First-principles data

DFT-HSE06 gives substitutional phosphorus on the sulfur site (PS) in Rh$_3$Bi$_2$S$_2$ in I2$_1$3, #199 (1 in 8) (remark: doubtful: the cells may differ in a second way, such as a distortion that only some of them made, so their differences needn't come from the stated change) a substitution energy of 0.18 eV.
MGGAC predicts that the Pd$_2$Ge(100) surface in I4/mmm, #139 (13.9 Å film) has a work function of 4.75 eV.
DFT-r2SCAN predicts that SrNi$_2$Ge in R-3m, #166 has a density of states within about 0.2 eV of the Fermi level of 0.600 states/eV per atom and a mean Fermi velocity of 5.066 10⁵ m/s.
DFT-r2SCAN predicts that Br substituting for N in pyrite-type PdN2 in Pa-3 (1 in 32) (remark: doubtful) has a substitution energy of 2.48 eV.
SevenNet-0 (machine-learned potential) gives Cu$_3$Ge (tricopper germanide) in P6$_3$/mmc, #194 an energy of formation of -0.01 eV per atom.
PET-MAD-S 1.6 (machine-learned potential) gives Ti4Mo3 in Cm a volume of 16.4 Å³ per atom.
rev-vdW-DF2 predicts that a neutral V vacancy (next to 2 Rh and 6 V) in V8Rh in I4/mmm (27-atom cell, Rh-rich) (remark: doubtful: it includes the strain energy of another functional's geometry) has a defect formation energy of 2.71 eV.
HSEsol gives CsNaCd2Sb2 in P-3m1 a density of states within about 0.4 eV of the Fermi level of 0.042 states/eV per atom.
DFT-PBEsol gives a neutral silver monovacancy (VAg) (site 3 of 3) in Ca$_4$Ag$_3$Bi$_8$ in P-4m2, #115 (30-atom cell, from the pure elements) a defect formation energy of 0.39 eV.
PET-OMat-S (machine-learned potential) predicts that ordered Na$_{0.75}$Li$_{0.25}$AuBr$_2$ in R-3m, #166 has a shear modulus (Hill average) of 2.74 GPa, a Young's modulus (Hill average) of 7.66 GPa, an elastic constant C11 of 12.05 GPa, an elastic constant C12 of 6.41 GPa, an elastic constant C13 of 12.32 GPa and an elastic constant C33 of 54.38 GPa.
BEEF-vdW gives the NbMo$_5$(010) surface in C2/m, #12 (8.9 Å film) a work function of 4.70 eV.
OFR2 gives Cu$_3$SbS$_4$ in P-43m, #215 a density of states within about 0.4 eV of the Fermi level of 0.354 states/eV per atom.
DFT-r2SCAN gives MgCdTeSe in Cc a volume of 30.8 Å³ per atom.
DFT-r2SCAN gives PdAuCu$_2$Sn$_2$ in Imma, #74 (remark: doubtful: two programs disagree under PBEsol) a reflectance at 589 nm of 67.40 %, an extinction coefficient at 589 nm of 3.737 and a refractive index at 193 nm of 1.080.
DFT-HSE06 gives GeAl$_2$O$_4$ in Ama2, #40 a lattice constant a of 8.119 Å, a lattice constant b of 9.609 Å and a lattice constant c of 4.971 Å.
DFT-PBEsol predicts that the (110) surface of TaPd5Zn4 in P4/mmm (4.0 Å film) has a surface energy of 1.83 J/m².
PBE0@PBE predicts that a sheet of SnSSe in P63mc (1 layer) has a calculated smallest direct gap of 2.884 eV.
LDA+SOC gives the FePt$_2$(001) surface in I4/mmm, #139 (5.7 Å film) a work function of 5.56 eV.
DFT-PBEsol predicts that neutral gallium on the sulfur site (GaS) (5-fold site) in Ag$_3$GaBi$_3$S$_8$ in R-3m, #166 (30-atom cell) has a density of states within about 0.4 eV of the Fermi level of 0.173 states/eV per atom.
vdW-DF2 predicts that a (100) film of SrMg2Ag4 (about 11 Å thick (on the ordered crystal's own axes), with Au for the outermost Ag) has a work function of 4.58 eV.
DFT-PBEsol predicts that substitutional iron on the aluminum site (FeAl) in Ca$_2$LaAlN in P2/m, #10 (1 in 6) has a density of states within about 0.4 eV of the Fermi level of 0.725 states/eV per atom, a spin polarisation near the Fermi level of -12.04 %, a net spin moment of the cell of 1.192 μB and a largest spin moment on one atom of 1.948 μB.
SevenNet-l3i5 (machine-learned potential) predicts that Mn$_2$Fe$_2$PdNi$_5$ in Pmmm, #47 (remark: doubtful: the cell and its end members may not have kept one structure) has an energy of mixing from Fe4PdNi5 and Mn4PdNi5 in the Pmmm structure of 11.13 meV/atom.
DFT-r2SCAN predicts that substitutional calcium on the magnesium site (CaMg) in Ba$_2$MgBiO$_6$ in Fm-3m, #225 (1 in 4) has a density of states within about 0.4 eV of the Fermi level of 0.735 states/eV per atom.
DFT-PBEsol gives ordered Cu$_2$Zn$_{0.5}$Hg$_{0.5}$GeSe$_3$Te in Amm2, #38 an energy of formation of -0.22 eV per atom.